Er3NiAl3Si2 [P-62m] | r2SCAN | density 7.08 g/cm³ | energy above competing phases -35 meV/atom | states at Fermi level 0.38 per eV per atom
Mg3Pd [Cmcm] | r2SCAN | density 3.87 g/cm³ | energy above competing phases 33 meV/atom | cohesive energy 2.69 eV/atom | states at Fermi level 0.33 per eV per atom
AlBC [Cmcm] | PBE | density 2.97 g/cm³ | energy above competing phases 273 meV/atom | cohesive energy 5.67 eV/atom | states at Fermi level 0.12 per eV per atom
FeHfTe [P-3m1], spin polarization neglected | r2SCAN+rVV10 | density 9.34 g/cm³ | cohesive energy 4.96 eV/atom | states at Fermi level 0.737 per eV per atom
SbXeF7 [P21/m] | r2SCAN+D4 | density 3.62 g/cm³ | energy above competing phases 18 meV/atom
LiNiFeO4 [C2/m] | r2SCAN | density 4.56 g/cm³ | energy above competing phases 32 meV/atom | cohesive energy 4.68 eV/atom
BaLu2PtO5 [P4/mbm] | r2SCAN | density 10.44 g/cm³ | energy above competing phases 44 meV/atom | cohesive energy 6.31 eV/atom
PdPS [C2/c] | r2SCAN | density 5.00 g/cm³ | energy above competing phases -57 meV/atom | cohesive energy 3.99 eV/atom [experiment: PdPS (Pbcn): density 5.23 g/cm³ (single crystal, from lattice constants, X-ray diffraction)]
K4Ni3F12 [P4/mmm] | r2SCAN+U | density 3.64 g/cm³ | energy above competing phases 13 meV/atom
NaLiMn2O4 [C2/m] | r2SCAN+rVV10 | density 4.28 g/cm³ | cohesive energy 4.79 eV/atom
CsCu2IBr2 [Cmcm] | r2SCAN+rVV10 | density 5.07 g/cm³ | energy above competing phases -4 meV/atom | cohesive energy 3.12 eV/atom
ZrFeCo [Imma] | r2SCAN | density 7.89 g/cm³ | energy above competing phases 47 meV/atom | cohesive energy 5.24 eV/atom | states at Fermi level 0.73 per eV per atom
KHgCd [Imm2] | r2SCAN | density 6.27 g/cm³ | cohesive energy 0.99 eV/atom | states at Fermi level 0.54 per eV per atom
Pr2MgGe2 [P4/mbm] | r2SCAN | density 6.00 g/cm³ | energy above competing phases -37 meV/atom | states at Fermi level 0.34 per eV per atom
Na2O2 [I-4m2] | r2SCAN | density 2.58 g/cm³ | energy above competing phases 116 meV/atom | cohesive energy 3.04 eV/atom [experiment: Na2O2 (hexagonal, P-62m): density 2.55 g/cm³]
NaIO4 [Pbcn] | r2SCAN | density 4.65 g/cm³ | energy above competing phases 128 meV/atom | cohesive energy 2.96 eV/atom [experiment: NaIO4 (tetragonal, I41/a): density 4.12 g/cm³ (single crystal)]
Cs2AuI [R-3m] | PBE | density 4.37 g/cm³ | energy above competing phases 7 meV/atom | cohesive energy 2.39 eV/atom
Fr2Sr2BiAs [P21/m] | r2SCAN+rVV10 | density 5.96 g/cm³ | energy above competing phases 33 meV/atom
CaMg5P4 [P-3m1] | r2SCAN | density 2.31 g/cm³ | energy above competing phases 21 meV/atom | cohesive energy 3.38 eV/atom
Ta2MnFe5B2 [P4/mbm] | PBE | density 10.93 g/cm³ | energy above competing phases -2 meV/atom | cohesive energy 6.11 eV/atom | states at Fermi level 0.67 per eV per atom
La2AlCrO6 [Fm-3m] | r2SCAN | density 6.69 g/cm³ | energy above competing phases 21 meV/atom | cohesive energy 6.58 eV/atom
vacancy-ordered double perovskite Cs2PbCl6 | PBE | density 3.56 g/cm³ | energy above competing phases -18 meV/atom | cohesive energy 2.83 eV/atom
orthorhombic PdS2 | r2SCAN+rVV10 | density 4.95 g/cm³ | energy above competing phases -30 meV/atom | cohesive energy 3.88 eV/atom [experiment: density 4.71 g/cm³ (orthorhombic)]
Tm3NiGe3 [C2/c] | PBE | density 9.02 g/cm³ | energy above competing phases 31 meV/atom | states at Fermi level 0.46 per eV per atom
K11Cd2Sb5 [P-1] | r2SCAN+rVV10 | density 3.08 g/cm³ | energy above competing phases -29 meV/atom | cohesive energy 2.06 eV/atom
MoNi4 [I4/m] | PBE | density 9.39 g/cm³ | energy above competing phases -7 meV/atom | cohesive energy 5.16 eV/atom | states at Fermi level 1.16 per eV per atom
Cs2SeF6 [Fm-3m] | r2SCAN | density 4.03 g/cm³ | energy above competing phases 7 meV/atom | cohesive energy 3.42 eV/atom
CsZrSe2 [R-3m] | r2SCAN+rVV10 | density 5.68 g/cm³ | energy above competing phases 65 meV/atom | cohesive energy 4.60 eV/atom | states at Fermi level 0.47 per eV per atom
AlB12C2 [Cm] | r2SCAN | density 2.61 g/cm³ | energy above competing phases -11 meV/atom | cohesive energy 6.32 eV/atom
Ba2Be3O5 [P321] | r2SCAN | density 4.62 g/cm³ | cohesive energy 5.88 eV/atom
Na2ReO4Cl [P-4] | r2SCAN | density 3.12 g/cm³ | energy above competing phases 140 meV/atom | cohesive energy 4.67 eV/atom
LaFe2Al2B [P4/mmm] | PBE | density 5.72 g/cm³ | energy above competing phases 10 meV/atom | cohesive energy 4.92 eV/atom | states at Fermi level 0.51 per eV per atom